Computed values

With GGA-PBE, we obtain for rhombohedral BaSrO2 (R-3m) (under 4 GPa pressure) an a of 3.740 Å, a c of 18.44 Å, a density ρ of 5.731 g/cc, a mean NN distance of 2.624 Å and an average distance from the Ba site to its 6 nearest neighbors of 2.707 Å. With GGA-PBEsol, we obtain for trigonal In3P2Sb (P3m1) an atomic volume of 28 A^3/atom. With PET-OMat-S (machine-learned potential), we obtain for trigonal CrNbW2N4 (P3m1) (under biaxial strain of -1% in the (0001) plane) an atomic volume of 10 A^3/atom. With PBE+D4, we obtain for monoclinic Ba4P2FCl (C2/m) (under biaxial strain of +1% in the (010) plane) a strain energy per atom of 1.089 meV per atom and a mean in-plane stress σ∥ (positive = tensile) of 0.520 GPa. With LAK, we obtain for tetragonal Hg2CuCo (P4/mmm) a calculated band gap of 0.0 eV. Calculations on rutile GeO2 (P42/mnm) (-1% uniaxial strain along [001]) with rigid-ion Morse (force field) yield a strain energy per atom of 1.410 meV per atom and a uniaxial stress (+ tensile, − compressive) of -4.842 GPa. With GGA-PBE, we obtain for tetragonal TiHfSr2O6 (P4/mbm) an energy relative to the ordered I4/m structure of -0.707 meV per atom. With GGA-PBE, we obtain for marcasite-type RuTe2 (Pnnm) (+1.2% uniaxial strain along [100]) a longest Te bond length in the first coordination shell of 2.952 Å and a strain averaged over the two transverse directions of -0.327 %. Calculations on hexagonal SiP2O7 (P63/m) (biaxially strained by +2% in the (0001) plane, cell otherwise fixed) with HSE06@PBE yield a calculated direct band gap of 7.869 eV. Calculations on NaNbO2S (P4/mmm) with HSE yield a calculated band gap of 1.6 eV. Calculations on monoclinic MnTh2N3 (C2/m) with GGA-PBEsol yield an atomic volume of 14 A^3/atom. With AM05, we obtain for CdZnS2 (P-4m2) a calculated band gap of 1.6 eV. With revTPSS, we obtain for a sheet of InGaS2 (on the lattice of InGaSe2) a calculated band gap of 1.5 eV. With LDA, we obtain for tetragonal CdGeBi2 (P-4m2) an atomic volume of 26 A^3/atom. Calculations on monoclinic Na2CO3 (C2/m) (under biaxial strain of -1.5% in the (001) plane) with GGA-PBE yield a strain energy per atom of 2.129 meV per atom and a mean in-plane stress σ∥ (positive = tensile) of -1.711 GPa. With GGA-PBEsol, we obtain for rhombohedral Zr2CN (R-3m) (under biaxial strain of +1% in the (0001) plane) an a of 3.296 Å, a c of 15.90 Å, a density ρ of 6.942 g/cc, a mean NN distance of 2.316 Å, a shortest N–neighbor distance in the first coordination shell of 2.324 Å and a longest N bond length in the first coordination shell of 2.324 Å.